## Ca2Ti2O5 [P4/mmm], on the lattice of Sr2Ti2O5
SevenNet-l3i5 (machine-learned potential) results
compression modulus: 87 GPa

## monoclinic La2C2P4ClF [Pm, #6]
PET-MAD-S 1.6 (machine-learned potential) results
remark: doubtful: it relaxed to a cell whose proportions differ from the given one's by over 8%
compression modulus: 44 GPa

## tetragonal Ru6TiScB [P4/nmm, #129]
SevenNet-0 (machine-learned potential) results
compression modulus: 218 GPa

## Sc2Ir2Zn [Immm]
PET-OMat-S (machine-learned potential) results
compression modulus: 138 GPa

## monoclinic InSc2Y2N5 [C2, #5]
MACE-MPA-0 (machine-learned potential) results
compression modulus: 176 GPa

## tetragonal Al5Ti4Rh [P4/mmm, #123]
DFT-r2SCAN results
compression modulus: 131 GPa

## trigonal Zn4Hg2S3Se3 [P3m1, #156]
Stillinger-Weber (force field) results
compression modulus: 73 GPa

## BaTa4O6 [P4/mmm]
DFT-PBEsol results
compression modulus: 221 GPa

## orthorhombic PtNiCo2Mo4 [Pmm2, #25]
DFT-PBEsol results
compression modulus: 284 GPa

## hexagonal BiNiV [P6_3/mmc, #194]
DFT-PBEsol results
remark: not the ground state
compression modulus: 134 GPa

## rhombohedral NiCoRu5 [R3m, #160]
PET-OMat-S (machine-learned potential) results
compression modulus: 252 GPa

## tetragonal PdFe2Ti3 [P4/mmm, #123]
EAM (force field) results
compression modulus: 137 GPa

## K2CaTa2O7 [I4/mmm]
SevenNet-0 (machine-learned potential) results
compression modulus: 95 GPa

## rhombohedral AlGa7P2Sb6 [R3m, #160]
PET-MAD-S 1.6 (machine-learned potential) results
compression modulus: 55 GPa

## orthorhombic Co2V [Immm, #71]
DFT-r2SCAN results
remark: doubtful
compression modulus: 199 GPa

## trigonal Al2In2NP3 [P3m1, #156]
GFN1-xTB (tight binding) results
remark: doubtful: the cell is unstable against strain in DFT
compression modulus: 69 GPa

## tetragonal Ir4RhHf5 [P4/mmm, #123]
MACE-MPA-0 (machine-learned potential) results
compression modulus: 164 GPa

## trigonal Ga2Ru2Ge [P-3m1, #164]
MACE-MPA-0 (machine-learned potential) results
compression modulus: 135 GPa

## tetragonal AuNaSr2O4 [P4/mmm, #123]
DFT-PBEsol results
compression modulus: 92 GPa

## Fe5Ni4Si3 [C2/m]
SevenNet-0 (machine-learned potential) results
remark: doubtful: it relaxed to a cell whose proportions differ from the given one's by over 8%
compression modulus: 194 GPa

## orthorhombic PtCo7 [Fmm2, #42]
PET-OMat-S (machine-learned potential) results
compression modulus: 166 GPa

## cubic SnIrTiLi [F-43m, #216]
DFT-PBEsol results
compression modulus: 158 GPa

## tetragonal Al4Co2Fe [I4/mmm, #139]
DFT-r2SCAN results
remark: doubtful
compression modulus: 134 GPa

## BaSrAg2Sb2 [P-3m1]
PET-MAD-S 1.6 (machine-learned potential) results
compression modulus: 42 GPa

## orthorhombic Ir2BC3 [Fmm2, #42]
DFT-HSE06 results
compression modulus: 347 GPa

## cubic HfTi3O [Pm-3m, #221]
DFT-HSE06 results
compression modulus: 154 GPa

## TiVInC [P63mc]
DFT-PBEsol results
compression modulus: 141 GPa

## In2GaBN4 [I-42m]
PET-OMAD-S (machine-learned potential) results
compression modulus: 180 GPa

## tetragonal FeZrSi [P4/nmm, #129]
MACE-MPA-0 (machine-learned potential) results
remark: doubtful: it relaxed to a cell whose proportions differ from the given one's by over 8%
compression modulus: 172 GPa

## triclinic Li2C2N2SeS [P1, #1], ordering with P1 symmetry, 67% of pairs unlike
SevenNet-0 (machine-learned potential) results
compression modulus: 11 GPa

## tetragonal FeNi3 [I4/mmm, #139], fixed Ni3Al cell
DFT-PBEsol results
compression modulus: 191 GPa

## tetragonal CdK2H4 [I4/mmm, #139], fixed K2MgH4 cell
DFT-PBEsol results
compression modulus: 32 GPa